DFT results

- TiN [Fm-3m], niobium on a titanium site at a coherent twin boundary on (111) passing through the cation plane: PBEsol on r²SCAN geometries (remark: not checked against measurements) E_seg at the site nearest the fault plane, negative for binding -0.496 eV
- gaseous SnMe(OMe)3⁻, doublet, anion of: trimethoxo(methyl)tin: ωB97X-D3(BJ) largest oxygen–tin–oxygen bond angle 171 deg
- hydroxylated α-Al2O3(0001), with 15.3 bridging OH per nm², adsorbed product of the step O-H* + Ir(acac)3 → O-Ir(acac)2* + Hacac, coverage 0.73 per nm²: r²SCAN on r²SCAN+rVV10 geometries (remark: the product may have lower forms) change in the vacuum energy level from the adsorbate-free to the adsorbate-covered surface 0.16 eV
- gaseous SeO2(OH)2, name: dihydroxodioxoselenium: B2GP-PLYP-D3(BJ)//ωB97X-D3(BJ) (remark: not checked against measurements) vertical ionization energy 12.22 eV, IE_ad 11.38 eV, EA_vert 0.12 eV, adiabatic EA 1.76 eV, anion VDE 3.65 eV
- clean Si(111)-2×2 with adatoms, band of the rock of CH3 bonded to Si (mixed with the wag of SiH2 bonded to C and Si; 2 modes per cell) at the reacting site after the step SiH3CH3(g) → SiH2CH3* + H* (at an adatom and the nearest rest atom (bare Si and bare Si)), 1.5 nm² cell: DFT-PBEsol (remark: the product may have lower forms) harmonic freq. (intensity-weighted avg.) 832 cm^-1
- HfO2/SiO2 on Si(001) (model 2), Si atom (bonded to 3 Si at 2.35 to 2.38 Å; 0.0 Å from the defect's centre; 0.4 Å into the Si from the Si/SiO2 interface at the channel's upper face) at a Si dangling bond (backed by three Si) (charge -1; 0.4 Å into the Si from the Si/SiO2 interface at the channel's upper face) in a stack: r²SCAN ΔSCF on HSE06 geometries (remark: atoms' shifts narrowly missed their lab check; one small model of the interface; the frozen core made Si's shifts 12% too large in test molecules) Si 2p core-level binding-energy shift ΔEB from the average peak position inside the pristine silicon -1.34 eV
- capacitor at V = 0 (film: wurtzite Al0.67Sc0.33N (0001), both electrodes: HfN (111) with Hf termination), 8 cation planes thick, ordered alloy with zigzag chains of the rarer cation, rock-salt HfN strained to fit the film, abrupt single-domain model: TASK on r²SCAN+rVV10 geometries (remark: the same calculation in r2SCAN+rVV10 missed its lab check; a band edge is near the Fermi level in r2SCAN+rVV10, so carriers may spill into the film; includes any change in the interface's bonding) electron barrier with polarization pointing away from the electrode minus that with it pointing toward the electrode 0.46 eV
- one Cd atom on free-standing graphene with a 21.8° tilt boundary of pentagons and heptagons: rev-vdW-DF2 on r²SCAN+rVV10 geometries (remark: the same calculation in r2SCAN+rVV10 missed its lab check) −ΔE_ads at the most stable site, relative to the free atom 0.14 eV, saddle-point energy for passing through, measured from the free-atom limit 9.46 eV, ΔE at the most stable site, relative to an adatom on the defect-free sheet 0.00 eV, energy at the top of the pass-through path measured from the adatom state on the pristine monolayer 9.60 eV
- gas-phase reaction P(OEt)3 → P(OH)(OEt)2 + C2H4: transition-state theory on ωB97M-V//PBE0-D3(BJ) (remark: not checked against measurements) log10 of the first-order rate coefficient at the high-pressure limit, in s⁻¹, at 200 °C -14.5, log10 of the first-order rate coefficient at the high-pressure limit, in s⁻¹, at 300 °C -9.6, log10 of the first-order rate coefficient at the high-pressure limit, in s⁻¹, at 400 °C -6.1
- HF* + * → F* + H* on Al/Co-terminated CoAl(110), with * a surface site: rev-vdW-DF2 dTS(F-H), breaking bond 1.13 Å, rigid-slab imaginary frequency at the first-order saddle point, given as a positive number 585 cm^-1, net Bader charge on the adsorbate in the activated complex -0.44 e, ZPE difference between transition state and initial state -0.12 eV
- intermediate species in Si–O bond rupture via F⁻ attack on Si(OH)3-OSiH3 (a molecular model of SiO2) in aqueous medium, 1 further explicit water, etchant at 1 mol/L, associative path; at this point: adduct: ωB97M-V/SMD//B3LYP-D4 Wiberg bond index of the Si–O bond to the leaving group 0.52, q_IAO(central Si) 1.90 e, q_IAO(leaving O) -1.02 e, Si–F Wiberg index for the newly created bond 0.46
- gaseous MnBr(CO)5, name: bromopentacarbonylmanganese: r²SCAN-D4//ωB97X-D3(BJ) (remark: not checked against measurements; the double hybrid and the other functionals disagree) vertical ionization energy 8.72 eV, EA_vert 0.89 eV
- HfO2 (amorphous, 6.7 surface OH per nm²), C atom (in C6H18HfN3; bonded to 3 H and N; one of 6 alike) of the adsorbed product of the step O-H* + Hf(NMe2)4 → O-Hf(NMe2)3* + HNMe2, coverage 0.84 per nm²: HSE06 ΔSCF on r²SCAN+rVV10 geometries (remark: not checked against measurements; one small patch, and a learned potential made the glass; the product may have lower forms) C 1s CLS vs. the C site with one N and 3 H as bonded neighbours in gas-phase TDMAHf -0.77 eV
- deprotonation of [NbOF2(OH)(H2O)2] to [NbOF2(OH)2(H2O)]⁻ and H⁺ in aqueous solution: LC-ωPBE-D3(BJ)/SMD//B3LYP-D4 with no outer waters and a literature proton hydration energy (remark: the same calculation in ωB97M-V/SMD missed its lab check; the method's mean absolute error on like measurements is 4.1 log units) pK_a at 25 °C 5.1
- bare (010) β-Ga2O3, surface O atom (bonded to 2 Ga, and to C of the adsorbate; 0.1 Å above the adsorbate-free surface's top heavy atom) beside reacted hexafluoroacetylacetone (enol) (split into C5HF6O2 (on Ga and O) and H (on O)), coverage 0.73 per nm²: HSE06 ΔSCF on r²SCAN+rVV10 geometries (remark: its lab check passed, but had no case like this; the surface is metastable, as it has a lower form; other products may be lower) O 1s XPS binding energy referred to the vacuum level of the surface before adsorption and calibrated to a single measured peak 537.29 eV, binding energy offset of the oxygen 1s photoemission peak from the substrate's own peak 1.00 eV
- FeSi-type AlPt, r2SCAN structure: PBEsol + Boltzmann transport with a constant mean free path (remark: the same calculation in r2SCAN missed its lab check) Hall carrier density at 295 K from the absolute value of the average Hall coefficient 0.398 ×10²² cm⁻³, μH(295 K) per nm of mean free path 4.33 cm2/V·s